the gas-phase ligand exchange MoCl4 + Zn(C2H5)2 → Mo(C2H5)Cl3 + Zn(C2H5)Cl was studied in PW6B95-D3(BJ)//ωB97X-D3(BJ) (remark: not checked against measurements), where its ΔHr(T = 298 K) equals -65.4 kJ/mol.

Within B2GP-PLYP-D3(BJ)//ωB97X-D3(BJ), the gas-phase ion-pair formation e⁻ + GaH(NMe3) → GaH⁻ + NMe3⁺ + e⁻ (remark: not checked against measurements) is found to have a reaction threshold energy from thermochemistry at 0 K of 8.29 eV.